Simulation summary

| Crystal | Space group | Case | Functional | Remark | Electron effective mass [m0] |
|---|---|---|---|---|---|
| CdHg2STe2 | Cmc21 | - | TASK | - | 0.06 |
| BeZn₄S₅ | R3m, #160 | - | r²SCAN+D3(BJ)-ATM | - | 0.22 |
| Sc₃BiS₆ | P2₁/m, #11 | - | r2SCAN | - | 1.20 |
| Ag₃ScAl₂O₆ | C2/m, #12 | - | r2SCAN | - | 0.52 |
| CaOCl | C2/m, #12 | freestanding sheet, 3-layer-thick film | r²SCAN+D3(BJ)-ATM | doubtful | 0.85 |
| Cd₃Zn₃S₄Se₂ | C2, #5 | - | r²SCAN+SOC | - | 0.15 |
| YScCuS₂Te₂O₁₄ | P1, #1 | - | PBEsol | doubtful | 3.80 |
| Pb₂CdO₂Cl₂ | C2/m, #12 | - | rev-vdW-DF2 | - | 0.51 |
| CdAl₄As₄Se | Cm, #8 | - | r2SCAN | doubtful | 0.34 |
| SrPdF6 | R-3m | - | HSE06 | doubtful | 1.53 |
| Ca2PtO4 | Pbam | - | vdW-DF-C09 | - | 0.97 |
| ordered ZrNBr₀.₂₅Cl₀.₂₅I₀.₅ | Fmm2, #42 | - | r²SCAN+D3(BJ) | - | 0.48 |